OH-terminated α-cristobalite SiO$_{2}$(101) with 4.9 single Si-OH groups per nm², band of the C-C stretch of CH bonded to two C and Mg (mixed with the bend of CH bonded to two C and Mg; the higher in wavenumber of 2 such; 2 modes per cell) at the reacting site after the step O-SiMe3* + MgCp2 → O-Mg(C5H5)* + Si(C5H5)Me3 (earlier: SiMe3(NMe2) binds at O-H and loses NMe2 as HNMe2), cell covering 1.6 square nanometres | rev-vdW-DF2 (remark: not checked against measurements; the product may have lower forms) | integrated IR absorption intensity per cell, polarised along the surface normal: 0.1 km/mol
β-Si$_{3}$N$_{4}$(0001) (NH$_{2}$: 6.0 nm⁻², NH: 6.0 nm⁻²), band of the C-N stretch of N bonded to C and Mo (mixed with the Mo-N stretch of N bonded to C and Mo; the higher in wavenumber of 2 such; one mode per cell) at the reacting site after the step N-H* + Mo(NtBu)2(NMe2)2 → N-Mo(NtBu)2(NMe2)* + HNMe2, cell covering 1.5 square nanometres | DFT (PBEsol) (remark: not checked against measurements; the product may have lower forms) | integrated IR absorption intensity per cell, polarised along the surface normal: 47 km/mol
hydroxylated α-Al$_{2}$O$_{3}$(1$\bar{1}$02) (4.1 terminal OH/nm², 4.1 bridging OH/nm²), band of the bend of OH bonded to Al (4 modes per cell) at the reacting site before the step O-H* + HfCl4 → O-HfCl3* + HCl, cell covering 1.2 square nanometres | DFT (PBEsol) (remark: not checked against measurements) | integrated IR absorption intensity per cell, polarised along the surface normal: 59 km/mol
a-InGaZnO$_{4}$ (6.9 OH/nm²), band of the Al-O stretch of OH bonded to Al and In (mixed with the Al-O stretch of O bonded to Al and two Zn; one mode per cell) at the reacting site after the step O-H* + O-AlCl2* → (O)2AlCl* + HCl (earlier: AlCl3 monomer binds at O-H and loses Cl as HCl), cell covering 1.2 square nanometres | DFT (PBEsol) (remark: not checked against measurements; one small patch, and a learned potential made the glass; other bonds also changed, which the equation doesn't show; the product may have lower forms) | integrated IR absorption intensity per cell, polarised along the surface normal: 13 km/mol
H-terminated Si(001)-(2×1), band of the bend of SiH bonded to two Si and Sn (the lower in wavenumber of 2 such; one mode per cell) at the reacting site before the step H* + H* → H2(g) (at neighbouring atoms of two dimers in one row (Si-H and Sn-H)), cell covering 2.4 square nanometres | r²SCAN+rVV10 (remark: not checked against measurements) | integrated IR absorption intensity per cell, polarised along the surface normal: 0.1 km/mol
hydroxylated monoclinic HfO$_{2}$(001) slab carrying 7.6 bridging OH groups per square nanometer, band of the bend of OH bonded to two Hf (the 2nd highest in wavenumber of 3 such; 3 modes per cell) at the reacting site before the step O-H* + MoO2Cl2 → O-MoO2Cl* + HCl, cell covering 1.1 square nanometres | DFT (PBEsol) (remark: not checked against measurements) | integrated IR absorption intensity per cell, polarised along the surface normal: 3.3 km/mol
p(2×2)-O on Ru(0001) at a quarter monolayer in hcp hollows, band of the rock of CH3 bonded to Ru (the lower in wavenumber of 2 such; one mode per cell) at the reacting site after the step InMe3 → InMe2* + Me*, cell covering 1.0 square nanometres | rev-vdW-DF2 (remark: not checked against measurements; the product may have lower forms) | integrated IR absorption intensity per cell, polarised along the surface normal: 1.4 km/mol